According to r²SCAN, orthorhombic La2CrFeB8 (No. 38) has an E_form of -0.42 eV atom⁻¹.
At the SevenNet-0 (machine-learned potential) level, CaNiGe (P4/nmm) shows an E_form of -0.58 eV atom⁻¹.
According to MACE-MPA-0 (machine-learned potential), trigonal VWAl (No. 156) has an E_form of -0.11 eV atom⁻¹.
At the GGA-PBEsol level, tetragonal K2NiCl5 (No. 107) shows an E_form of -1.31 eV atom⁻¹.